DFT (LDA) run on In₂Al₃AsBi₄ in R3m, lattice parameters set to In₂Al₃AsSb₄ values finished: electronic density of states near the Fermi level (within about 0.2 eV) = 0.085 states/eV per atom
optB88-vdW run on LaCu₂P₂ in I4/mmm finished: electronic density of states near the Fermi level (within about 0.2 eV) = 0.318 states/eV per atom
r²SCAN+SOC run on Zr₄AuGe in I422 finished: electronic density of states near the Fermi level (within about 0.2 eV) = 1.065 states/eV per atom
AM05 run on TiMo4Al3 in I4/mmm finished: electronic density of states near the Fermi level (within about 0.2 eV) = 0.626 states/eV per atom